Computed values

When trigonal NaInSnF6 (P312) (+1% biaxial strain in the (0001) plane) is calculated with SevenNet-0 (machine-learned potential) (remark: without LO-TO splitting), the highest phonon wavenumber at q = 0 (without LO–TO splitting) is 511 cm-1.

We ran PET-OMAD-S (machine-learned potential) on monoclinic GaAl3As2PSb (Pm) (+0.5% biaxial strain in the (001) plane) and found that its atomic volume is 23.9 Å³/atom.

When WRu3 (Pm-3m) is calculated with hybrid DFT (HSE06), the atomic volume is 13.8 Å³/atom.

We ran DFT (PBEsol) on trigonal SrPbSO6 (P312) and found that its G_VRH is 41.59 GPa, its isotropic Young's modulus in the Voigt–Reuss–Hill (VRH) scheme is 109.4 GPa, its elastic stiffness c11 is 212.1 GPa, its elastic stiffness c12 is 122.7 GPa and its elastic stiffness c13 is 48.96 GPa.

We ran AM05 on monoclinic YScGe2 (Pm) and found that its average DOS within approximately ±0.4 eV of the Fermi level is 0.525 states/eV per atom and its excess enthalpy over a mechanical mixture of Cmcm ScGe and Cmcm YGe is 27.10 meV atom⁻¹.

When eta-AuSn4 (Ccce) is calculated with BEEF-vdW, the ΔE_f is -0.03 eV/atom. Experiment gives AuSn4 (η, Aea2) a formation enthalpy of -38.7 kJ/mol (273 K).

When monoclinic Li5InO4 (P2/m) is calculated with DFT (PBEsol) (remark: doubtful), the hole effective mass m_h* harmonically averaged over directions is 1.794 m₀.

We ran PBEsol+DMFT on tetragonal PdNi2Ga (P4/mmm) (+0.8% biaxial strain in the (110) plane) and found that its largest long-lived d-shell local moment in the paramagnetic state is 0.273 μ_B, its maximum instantaneous local moment of a d shell is 1.022 μ_B and its quasiparticle mass enhancement is 2.013.

We ran MS2 on tetragonal Al2SiTe (I-42d) (remark: doubtful: it includes the strain energy of another functional's geometry) and found that its ΔE_f is -0.21 eV/atom.

When tetragonal YSc2In3 (P4/mmm) is calculated with TM, the average DOS within approximately ±0.2 eV of the Fermi level is 0.586 states/eV per atom.

We ran rSCAN on triclinic CsSnSe3 (P-1) and found that its computed band gap is 1.48 eV.

When rhombohedral ordered Ge0.25Si0.75 (R3m) (+1.6% biaxial strain in the (0001) plane) is calculated with vdW-DF3-opt1, the energy difference ΔE with respect to the unstrained lattice is 6.517 meV atom⁻¹ and the average in-plane stress (tensile positive) is 3.067 GPa.

We ran DFT (PBEsol) on V4AgCuC2 (P-6m2) and found that its bulk modulus is 183 GPa.

When Sc2Ti2O7 (C2/m) is calculated with GW (G0W0 from PBE), the computed band gap is 5.84 eV.

We ran hybrid DFT (HSE06) on rhombohedral CdHg2Mn2O5 (R3m) and found that its magnetization M is 0.99 μB/atom.

When TiAl4 (R-3m) is calculated with r2SCAN+SOC, the computed band gap is 0.00 eV.

We ran MS-PBEl on SrAg2Sn3 (P6/mmm) and found that its average DOS within approximately ±0.2 eV of the Fermi level is 0.401 states/eV per atom.

We ran DFT (r2SCAN) on tetragonal Ag2MnSbS4 (I-42m) and found that its ΔE_f is -0.38 eV/atom.

When trigonal ordered Cd0.75Zn0.25Te (P3m1) is calculated with PET-OMat-S (machine-learned potential), the elastic stiffness c44 is 12.67 GPa, the polycrystalline Poisson's ratio ν (Hill average) is 0.322, the polycrystalline longitudinal sound velocity is 3.172 km/s, the polycrystalline transverse sound velocity is 1.627 km/s and the θ_D from the mean sound velocity is 166.4 K.

When cubic NbNiGe (F-43m) (on the lattice of NbNiSn) is calculated with DFT (PBEsol), the magnetization M is 0.00 μB/atom.

When tetragonal Cs2K2OAt2 (I4/mmm) is calculated with PET-MAD-S 1.6+D3(BJ) (machine-learned potential), the elastic stiffness c44 is 3.13 GPa and the polycrystalline Poisson's ratio ν (Hill average) is 0.273.

When tetragonal NaAlSnTe4 (I-4) is calculated with DFT (PBEsol), the elastic stiffness c44 is 8.57 GPa, the highest zone-center phonon frequency of the computed cell is 325.8 cm-1, the polycrystalline Poisson's ratio ν (Hill average) is 0.329, the polycrystalline longitudinal sound velocity is 2.224 km/s, the polycrystalline transverse sound velocity is 1.123 km/s and the θ_D from the mean sound velocity is 113.8 K.

When tetragonal InGaAl2P4 (P-4m2) is calculated with DFT (PBEsol), the atomic volume is 21.5 Å³/atom.

We ran DFT (r2SCAN) on monoclinic Li5CuO4 (C2/m) and found that its atomic volume is 9.4 Å³/atom.

We ran PET-OMat-S (machine-learned potential) on cubic Ti3Sn (Pm-3m) (+1.6% biaxial strain in the (001) plane) (remark: without LO-TO splitting) and found that its highest phonon wavenumber at q = 0 (without LO–TO splitting) is 244 cm-1.

When K5H4F (R-3m) is calculated with AM05, the lowest optical phonon frequency at Γ (imaginary shown as negative) is 48.98 cm-1.

When rhombohedral Li4BaSb2 (R-3m) is calculated with SCAN+rVV10, the ΔE_f is -0.88 eV/atom.

When orthorhombic Co2Pd3Pt3 (Fmmm) is calculated with EAM (force field), the θ_D from the mean sound velocity is 307.4 K.

We ran DFT (LDA) on hexagonal Ti4ZnInC2 (P-6m2) and found that its average DOS within approximately ±0.2 eV of the Fermi level is 0.651 states/eV per atom.

We ran hybrid DFT (HSE06) on trigonal Cd3Hg2Zn3S8 (P3m1) (-1% biaxial strain in the (0001) plane) and found that its atomic volume is 23.2 Å³/atom.

We ran hybrid DFT (HSE06) on tetragonal CGe2Pb5 (I-42m) and found that its computed band gap is 0.00 eV.

When trigonal CaMg2As2 (P-3m1) is calculated with DFT (PBEsol), the computed band gap is 1.14 eV.